MACE-MPA-0+D3(BJ) (machine-learned potential) gives ordered In₀.₅GaAl₀.₅Se₃ [No. 8] (remark: doubtful: it relaxed to a cell whose proportions differ from the given one's by over 8%) an incompressibility of 55 GPa. PBEsol predicts that ZrTiPd2Sn2 [P-4m2] has an incompressibility of 132 GPa. EAM (force field) gives FeCoPt [No. 156] an incompressibility of 177 GPa. r2SCAN predicts that ThAs2 [P4/nmm] has an incompressibility of 97 GPa.